First-principles data

According to r2SCAN-D4//ωB97X-D3(BJ), the fragmentation of an isolated NiI(NH2) molecule into NiI⁻ and NH2 upon electron attachment (remark: not checked against measurements; a ground state's spin is unsure) has an Eth (thermochemical, 0 K) of 1.57 eV.
At the rev-vdW-DF2 level, the reaction MoO(acac)2* → MoO(acac)* + acac* on Mo(321) (acac: acetylacetonate) (remark: this method missed its lab check) shows a forward barrier Ea,fwd, referenced to the adsorbed reactant of 0.71 eV.
According to RPBE, manganese substituting for copper at the Σ5 (310)[001] symmetric tilt grain boundary in θ-CuAl2 (one solute atom per 0.91 nm²) (remark: not checked against measurements) has a lowest segregation energy, referenced to a substitutional site in bulk CuAl2 (negative values favour segregation) of 0.02 eV.
At the r²SCAN level, an O atom (bonded to 1 Ga and 2 Zn; 3.19 Å from the defect) at an O vacancy holding one H (charge +1; as H on metal; the missing O was bonded to 1 Ga and 2 Zn; nearest metals Zn at 2.1 Å, Ga at 2.2 Å, Zn at 2.5 Å, Zn at 3.3 Å and Ga at 3.8 Å) in underdense amorphous InGaZnO4 of density 5.53 g/cm³ (remark: not checked against measurements; a learned potential made the glass; includes a lasting rearrangement of the glass; without the cell's charged background, about 0.2 eV higher per unit of positive charge; with the core hole its sign may differ) shows an O 1s binding energy shift without final-state effects, relative to the O average in the defect-free film of -0.26 eV and an initial-state ΔBE(O 1s) vs. the same atom without the defect of 0.20 eV.
According to harmonic transition-state theory on rev-vdW-DF2, the fragmentation of adsorbed SiH3N(CH3)2 into N(CH3)2 and SiH3 adspecies on Si-terminated TaSi2(10-12) (remark: this method missed its lab check on barriers; the saddle has no imaginary mode on a rigid slab) has a base-10 logarithm of the forward reaction rate constant in s⁻¹ at 200 °C of 10.4, a base-10 logarithm of the forward reaction rate constant in s⁻¹ at 300 °C of 10.9, a base-10 logarithm of the forward reaction rate constant in s⁻¹ at 400 °C of 11.2, a log₁₀(k_−1/s⁻¹), reverse step, per site with θ = 1 for each reacting adsorbate, T = 300 °C of 8.4 and a log10 of the reactive sticking probability at 300 °C of 0.0.
According to r2SCAN+rVV10, Ga(NMe2)3 adsorbed on bare Cu(111) (coverage 0.67 per nm², intact) has a Q_Bader(adsorbate), net of -0.13 e and a change in surface work function due to the adsorbate of -0.87 eV.
According to ωB97M-V//ωB97X-D3(BJ), the gas-phase dissociation Hf(NMe2)(OMe)⁺ → Hf(OMe) + NMe2⁺ (remark: not checked against measurements; a ground state's spin is unsure; the ion is taken intact, though it has a lower isomer) has a ΔE of dissociation at 0 K of 6.61 eV.
At the r2SCAN+rVV10 level, P42/nmc tetragonal Hf0.5Zr0.5O2 containing 6.25% carbon on the metal sites (stress-free, one quasi-random Hf15Zr15C2O64 cell) (remark: this method missed its lab check; the tetragonal cell is distorted, and is tetragonal only on average) shows an εr^S (static, mean) of 28.3, a smallest principal value of εr^S (static) of 22.3, a middle principal static relative permittivity at fixed strain of 29.2 and a highest principal component of the static clamped-strain permittivity of 33.4.
At the r2SCAN+rVV10//rev-vdW-DF2 level, the surface reaction CH3N(CH2)CHCN(CH3)CH3* + O* ⟶ CH3N(CH)CHCN(CH3)CH3* + OH* on the Co(0001) slab (remark: the same calculation in rev-vdW-DF2 missed its lab check; its magnetic state may differ from rev-vdW-DF2's) shows an activation energy relative to the separately adsorbed reactants of 1.19 eV.
At the LC-ωPBE-D3(BJ)/SMD//B3LYP-D4 level, the aqueous cleavage of the Si-Cl bond of SiH3-Cl by HF2⁻ (3 further explicit waters, etchant at 1 mol/L, associative path) (remark: this method missed its lab check) shows a Gibbs energy change ΔG for forming the prereaction complex from the separated reactants at 25 °C of 12.9 kJ mol⁻¹, a free energy of the adduct intermediate relative to the isolated reactants at 25 °C of -11.9 kJ mol⁻¹ and a ΔG(separated reactants → product complex) at 25 °C of -20.8 kJ mol⁻¹.
At the harmonic transition-state theory on rev-vdW-DF2 level, the reaction Ru(cymene)(chd)* → Ru(cyclo[C(CH(CH3)2)CHCHC(CH2)CHCH])(chd)* + H* on Ru(0001) precovered with 5.7 NH per nm² (1.59 nm² cell, chd: 1,3-cyclohexadiene, cymene: p-cymene) (remark: this method missed its lab check on clean surfaces' barriers; any barrier to entering the layer is left out; may be too fast, as any rise to the separated fragments isn't counted) shows a base-10 logarithm of the reaction probability per incident gas molecule at 300 °C, if not blocked by the layer of -0.9.
At the r2SCAN+rVV10 with spin–orbit coupling level, CH-for-S substitution in a free-standing octahedral (1T) SnS2 monolayer (remark: one charge is never the lowest in HSE06 (negative U); such values missed their lab check) shows a (+/0) thermodynamic transition level above the valence band edge of 0.80 eV, a (+/0) thermodynamic transition level below the conduction band edge of 1.15 eV, a defect level ε(+1/0) with respect to the vacuum level of -6.31 eV, a (0/-) thermodynamic transition level above the valence band edge of 0.76 eV, a (0/-) thermodynamic transition level below the conduction band edge of 1.20 eV and a defect level ε(0/-1) with respect to the vacuum level of -6.35 eV.
According to r2SCAN on HSE06 geometries, Ge on Si's site in alpha-quartz SiO2 (P3221) (charge -1, spin 1/2, about C1 symmetry, nucleus: O with 1 Si at 1.59 Å and 1 Ge at 1.88 Å, 1.88 Å from the atom with the most spin, mean of 2 alike) (remark: a lower, rearranged state exists) has a N↑ − N↓ in the atom's Voronoi cell of 0.194 electrons.
At the r2SCAN+rVV10 level, a C atom (bonded to 2 O and C, and to Si of the surface) of intact adsorbed EtCOOH on p(2×2) asymmetric-dimer reconstruction of clean Si(100) (coverage 0.85 per nm²) shows a minimum C–O bond length of 1.39 angstrom, a longest C–O bond length of 1.44 angstrom, a carbon–carbon bond length of 1.51 angstrom, a distance from adsorbate C to the bonded surface Si atom of 2.03 angstrom and a Δz above the uppermost heavy atom of the adsorbate-free surface of 1.5 angstrom.
According to r²SCAN, interstitial hydrogen at the commensurate interface between C54-phase TiSi2(001) and titanium-terminated TiN(111) (one solute atom per 1.38 nm², matched at 7:19 surface cells, rotated by 4.2°, TiN strained by -3.1% and -3.6%, with a the shortest axis and c the longest) (remark: not checked against measurements; an idealized interface, with no sites tried inside the TiN; may not be fully relaxed; the host has moments that may be an artifact; the interface was relaxed in a higher electronic state) has a segregation energy at the most stable site, relative to an interstitial site in bulk TiSi2 (negative = favourable) of -1.10 eV.
According to r²SCAN, amorphous indium gallium oxide (3:1 In:Ga) with one O replaced by N (charge 0, with N bonded to In at 2.16 Å, In at 2.17 Å, In at 2.21 Å, In at 2.24 Å) (remark: a learned potential made the glass) has a Bader charge of that N of -1.25 e.